α-Al₂O₃, Al vacancy complexed with a substitutional Y impurity at the Al site, charge 0, spin 1/2, about C1 symmetry, nucleus: Y with 7 O at 2.09 to 2.83 Å, part of the defect, 7.11 Å from the atom with the most spin by HSE06 hybrid DFT (remark: a lower, rearranged state exists; the isotropic part lacks core polarization) → smallest-magnitude principal value of the ⁸⁹Y hyperfine tensor -0.01 MHz, intermediate-magnitude principal value of the ⁸⁹Y hyperfine tensor 0.01 MHz, largest-magnitude principal value of the ⁸⁹Y hyperfine tensor -0.07 MHz